Simulation summary

| formula | case | theory | remark | O K-edge XAS onset shift vs. the same atom in the defect-free structure [eV] | shift in the center of gravity of the O K-edge absorption relative to the same atom without the defect [eV] |
|---|---|---|---|---|---|
| a-InGaZnO (In:Ga:Zn = 1:3:2) | O atom (neighbours Ga at 1.85 Å (which has 4 O), Ga at 1.86 Å (4 O), In at 2.30 Å (6 O); 2.38 Å from the defect) at an O vacancy (charge 0; the missing O was bonded to 1 In and 3 Ga; nearest metals Ga at 1.4 Å, Ga at 1.5 Å, Ga at 2.4 Å, In at 2.4 Å and Ga at 3.2 Å) | r2SCAN with a full core hole | such values missed their lab check; a learned potential made the glass | -0.11 | -0.22 |